Simulation summary

- alpha-strontium carbodiimide, Na at the Sr position, growth conditions giving the lowest defect formation energy: r2SCAN with HSE06 band edges (remark: further charges may be stable) charge-state 0 formation energy (EF at the VB maximum) 2.34 eV, charge-state -1 formation energy (EF at the VB maximum) 3.61 eV
- monoclinic MgTe3Zn2 [Cc], Zn-on-Te antisite, 4a (0.37, 0.24, 0.63), allowed μi giving the lowest defect ΔHf: r2SCAN+rVV10 with HSE06 band edges charge-state +2 formation energy (EF at the VB maximum) 0.96 eV, charge-state +1 formation energy (EF at the VB maximum) 1.80 eV, charge-state 0 formation energy (EF at the VB maximum) 2.75 eV, charge-state -1 formation energy (EF at the VB maximum) 4.38 eV, charge-state -2 formation energy (EF at the VB maximum) 6.43 eV, charge-state -3 formation energy (EF at the VB maximum) 9.44 eV
- wurtzite-stannite Cu2HgGeS4 [Pmn21], Cu on Hg's site, in the growth that favours it most: r2SCAN with HSE06 band edges charge-state 0 formation energy (EF at the VB maximum) 0.86 eV, charge-state -1 formation energy (EF at the VB maximum) 0.92 eV
- Cu2BeSiS4 [I-42m], P on Si's site, in the growth that favours it most: r2SCAN with HSE06 band edges charge-state +1 formation energy (EF at the VB maximum) 1.60 eV, charge-state 0 formation energy (EF at the VB maximum) 2.79 eV, charge-state -1 formation energy (EF at the VB maximum) 4.23 eV, charge-state -2 formation energy (EF at the VB maximum) 6.82 eV, charge-state -3 formation energy (EF at the VB maximum) 9.53 eV
- trigonal As4GeTe7 [P-3m1], missing As atom, Wyckoff position 2d (1/3, 2/3, 0.16), most favorable growth conditions for the defect: r2SCAN+rVV10 with HSE06 band edges charge-state +1 formation energy (EF at the VB maximum) 0.40 eV, charge-state 0 formation energy (EF at the VB maximum) 0.22 eV, charge-state -1 formation energy (EF at the VB maximum) 0.22 eV, charge-state -2 formation energy (EF at the VB maximum) 0.22 eV, charge-state -3 formation energy (EF at the VB maximum) 0.23 eV
- orthorhombic-I zirconium(IV) oxide, Li interstitial, growth conditions giving the lowest defect formation energy: r2SCAN with HSE06 band edges (remark: further charges may be stable) charge-state +1 formation energy (EF at the VB maximum) -2.85 eV, charge-state 0 formation energy (EF at the VB maximum) 2.06 eV
- SnTa2O6 [C2/c], Sn on Ta's site, in the growth that favours it most: r2SCAN with HSE06 band edges (remark: further charges may be stable) charge-state 0 formation energy (EF at the VB maximum) 1.29 eV, charge-state -1 formation energy (EF at the VB maximum) 1.90 eV
- CaTe3O8 [C2/c], O vacancy, site 8f at 0.1 0.24 0.12, in the growth that favours it most: r2SCAN with HSE06 band edges (remark: further charges may be stable; From another starting structure this defect rearranged the whole cell, so a lower form exists, its energies are upper limits, and its levels may be wrong) charge-state +2 formation energy (EF at the VB maximum) -1.80 eV, charge-state +1 formation energy (EF at the VB maximum) -0.39 eV, charge-state 0 formation energy (EF at the VB maximum) 0.76 eV